First-principles data

Q: What does vdW-DF-cx give for PtPdGeSi (No. 26) (remark: doubtful: it includes the strain energy of another functional's geometry)?
A: The energy of formation is -0.5 eV/atom.

Task: estimate the SevenNet-0 (machine-learned potential) result for titanium orthosilicate (TiSiO₄) (No. 5).
Answer: energy of formation -3.0 eV/atom

Task: estimate the r²SCAN result for Ca₄SeS₃O₁₂ (No. 6) (remark: doubtful: it includes the strain energy of another functional's geometry).
Answer: energy of formation -2.2 eV/atom

Q: What does r²SCAN give for a two-dimensional crystal of In₅GaTe₃Se₃ (No. 8) (thickness 1 layer) (remark: doubtful: it includes the strain energy of another functional's geometry)?
A: The energy of formation is -0.5 eV/atom.

Task: estimate the MACE-MPA-0 (machine-learned potential) result for Ta₃Si₂Ge₄ (No. 5).
Answer: energy of formation -0.3 eV/atom

Q: What does GGA-PBE give for CaTiO₂Te (No. 156)?
A: The energy of formation is -2.3 eV/atom.

Task: estimate the GGA-PBEsol result for Mg2SiGeO6 (Cm).
Answer: energy of formation -2.4 eV/atom

Task: estimate the GGA-PBE result for ZrTaAlC (No. 164).
Answer: energy of formation -0.6 eV/atom

Task: estimate the LDA result for InAlO₃ (No. 74) (remark: doubtful: it includes the strain energy of another functional's geometry).
Answer: energy of formation -2.5 eV/atom

Task: estimate the GGA-PBE result for a two-dimensional crystal of SnGeBi₂Sb₂Te₈.
Answer: energy of formation -0.2 eV/atom

Task: estimate the PET-OMAD-S (machine-learned potential) result for Bi₃SbS₂Se₄ (No. 8) (remark: doubtful: it includes the strain energy of another functional's geometry).
Answer: energy of formation -0.3 eV/atom

Task: estimate the optB88-vdW result for WMo₂S₃Se₃ (No. 8) (remark: doubtful: it includes the strain energy of another functional's geometry).
Answer: energy of formation -0.8 eV/atom

Q: What does r²SCAN+D3(BJ)-ATM give for AuBe (P213)?
A: The energy of formation is -0.1 eV/atom.

Task: estimate the GGA-PBE result for Zr2CO (P4/mmm) (remark: doubtful: it includes the strain energy of another functional's geometry).
Answer: energy of formation -1.7 eV/atom

Task: estimate the GGA-PBEsol result for CoNi₃H₄ (No. 221).
Answer: energy of formation -0.1 eV/atom

In the lab, MoN (phase not stated) shows a formation enthalpy of -70 kJ/mol.
Task: estimate the r²SCAN result for MoN (P63/mmc).
Answer: energy of formation -0.5 eV/atom

Q: What does PBE+D3(BJ) give for BiIn₂SbTe₆ (No. 8)?
A: The energy of formation is -0.2 eV/atom.

Task: estimate the GGA-PBE result for MnFeTa₂O₈ (No. 8).
Answer: energy of formation -2.3 eV/atom

Task: estimate the PBE+D3(BJ) result for a two-dimensional crystal of Hf₂SSe₂Te (No. 6) (thickness 1 layer).
Answer: energy of formation -1.2 eV/atom

Q: What does LDA give for Pt₅S₃Se₇ (No. 156) (remark: doubtful: it includes the strain energy of another functional's geometry)?
A: The energy of formation is -0.4 eV/atom.

Q: What does GGA-PBE give for ScAlO3 (R32)?
A: The energy of formation is -3.2 eV/atom.

Q: What does GGA-PBEsol give for a two-dimensional crystal of Sc₄Sb₄SeS₅Te₆?
A: The energy of formation is -0.8 eV/atom.

Task: estimate the GGA-PBEsol result for TiW4 (C2/m).
Answer: energy of formation -0.1 eV/atom

When GeO2 (hexagonal, P3121) is measured, the formation enthalpy is -551 kJ/mol (298 K).
Q: What does r²SCAN+D3(BJ) give for β-quartz germanium dioxide (No. 180)?
A: The energy of formation is -1.7 eV/atom.

Task: estimate the r²SCAN+D3(BJ) result for Hf4ZrSe10 (C2/m).
Answer: energy of formation -1.6 eV/atom

Task: estimate the WC result for Pb₃HfZrTiO₉ (No. 156) (remark: doubtful: it includes the strain energy of another functional's geometry).
Answer: energy of formation -2.5 eV/atom

Q: What does GGA-PBE give for Ga₃AlAs₃Sb (No. 156)?
A: The energy of formation is -0.3 eV/atom.

Task: estimate the GGA-PBEsol result for Zn₄CdS₄Se (No. 8).
Answer: energy of formation -0.7 eV/atom

Q: What does GGA-PBEsol give for HfZr₃N₄ (No. 221)?
A: The energy of formation is -2.0 eV/atom.

Task: estimate the MACE-MPA-0 (machine-learned potential) result for Ta2W2CN3 (Fmm2).
Answer: energy of formation -0.6 eV/atom

Task: estimate the GGA-PBE result for SnGeSi₂O₈ (No. 6) (remark: doubtful: it includes the strain energy of another functional's geometry).
Answer: energy of formation -2.0 eV/atom

Task: estimate the MACE-MPA-0 (machine-learned potential) result for GaB3Sb4 (P-43m).
Answer: energy of formation 0.3 eV/atom